Calculated properties

When the (010) face of Bi1 Lu1 O6 Sr2 (P2_1/c) (8.9 Å thick layer) is calculated with DFT-r2SCAN, the ionisation energy is 5.76 eV.
We ran DFT-PBEsol on the (010) face of Al1 Ga1 P1 Sb1 (Cm) (10.2 Å thick layer) and found that its ionisation energy is 4.85 eV.
We ran r2SCAN+D3(BJ) on an ultrathin sheet of S6 Se4 Sn3 Ti2 (C2/m) (1 ML) and found that its ionisation energy is 6.07 eV.
We ran DFT-r2SCAN on the (11-20) face of Cu2 Ge1 La2 Sn1 (P-6m2) (4.4 Å thick layer) and found that its ionisation energy is 3.64 eV.
When the (100) surface of CdZn4S5 (Imm2) (7.7 Å film) is calculated with DFT-HSE06, the ionisation energy is 6.75 eV.
We ran DFT-PBEsol on the (010) surface of Sr2SnO2S2 (C2/m) (9.5 Å film) and found that its ionisation energy is 3.68 eV.
When the (10-10) face of β1-K2UF6 (22.7 Å thick layer) is calculated with DFT-PBEsol, the ionisation energy is 2.76 eV.
When the (0001) face of Bi1 F3 (P-3c1) (3.6 Å thick layer) is calculated with DFT-r2SCAN, the ionisation energy is 8.46 eV.
When the (11-20) face of Cs1 S2 Sc1 (P6_3/mmc) (3.8 Å thick layer) is calculated with DFT-r2SCAN, the ionisation energy is 5.14 eV.
When the (010) face of ordered Mg0.2Cd0.8Se (Cm) (8.6 Å thick layer) is calculated with DFT-HSE06, the ionisation energy is 6.40 eV.
When an ultrathin sheet of As1 Se2 (C2/m) (2L) is calculated with r2SCAN+rVV10, the ionisation energy is 5.18 eV.
When a neutral bromine vacancy (VBr) (next to 1 Ca and 2 Pb) in a sheet of Br6 Ca1 Pb2 (27-atom simulation cell) is calculated with DFT-PBEsol (remark: doubtful), the ionisation energy is 4.73 eV.
When the (11-20) surface of FrLuSe2 (R-3m) (4.1 Å film) is calculated with r2SCAN+rVV10, the ionisation energy is 5.07 eV.
When the (10-10) face of Cd1 Pb2 Se3 (P-3m1) (10.9 Å thick layer) is calculated with mBEEF, the ionisation energy is 5.22 eV.
When the (0001) face of Ag2 S2 Sr1 (P-3m1) (20.7 Å thick layer) is calculated with DFT-r2SCAN, the ionisation energy is 4.73 eV.
We ran r2SCAN+D3(BJ) on a sheet of CdI2 (P-3m1) (2 layers) and found that its ionisation energy is 6.62 eV.
We ran DFT (LDA) on the (100) surface of ScHfTaO6 (P42nm) (9.6 Å film) and found that its ionisation energy is 7.87 eV.
When the (010) face of Ga2 S1 Se2 (Cm) (5.6 Å thick layer) is calculated with DFT-PBEsol, the ionisation energy is 5.76 eV.
We ran DFT-HSE06 on the (010) face of K1 Li1 O1 (Cmce) (9.5 Å thick layer) and found that its ionisation energy is 4.64 eV.
When an ultrathin sheet of H1 Se2 Ta1 (R3m) (1 ML) is calculated with HSE12s, the ionisation energy is 6.70 eV.
We ran HSEsol on the (001) face of Br4 Hg1 Tl2 (C2/m) (7.7 Å thick layer) and found that its ionisation energy is 6.42 eV.
When an ultrathin sheet of Pt1 S3 Se7 Sn4 (Cm) (1 ML) is calculated with SCAN+rVV10 (remark: doubtful), the ionisation energy is 6.27 eV.
When the (110) face of B1 Nb1 O4 (F-43m) (8.1 Å thick layer) is calculated with vdW-DF2, the ionisation energy is 6.47 eV.
When the (100) face of Cl6 Cs2 Cu1 Mn1 (I4/mmm) (10.8 Å thick layer) is calculated with DFT-PBEsol, the ionisation energy is 5.59 eV.
When the (10-10) face of beta-SrCN2 (4.6 Å thick layer) is calculated with HISS, the ionisation energy is 5.44 eV.
When a sheet of Pb2CdO2I2 (C2/m) (1 layer) is calculated with DFT-r2SCAN, the ionisation energy is 5.87 eV.
We ran DFT-PBEsol on the (010) face of Ge5 Si1 (P2_1/m) (8.0 Å layer with hydrogen surface passivation) and found that its ionisation energy is 4.43 eV.
When the (001) face of wolframite-type FeVO4 (P2/c) (7.1 Å thick layer) is calculated with DFT-r2SCAN (remark: not the ground state), the ionisation energy is 6.56 eV.
When the (010) surface of NaBH3 (P-1) (12.7 Å film) is calculated with TM, the ionisation energy is 4.81 eV.
When the (110) face of Cr1 H6 K2 Na1 (Fm-3m) (11.4 Å thick layer) is calculated with GAM, the ionisation energy is 4.24 eV.
We ran r2SCAN+rVV10 on an ultrathin sheet of Cu2 Mo1 Se4 (I-42m) (1 ML) and found that its ionisation energy is 5.44 eV.
When the (110) face of I2 Pb3 S2 (C2/m) (12.3 Å thick layer) is calculated with r2SCAN+SOC, the ionisation energy is 5.57 eV.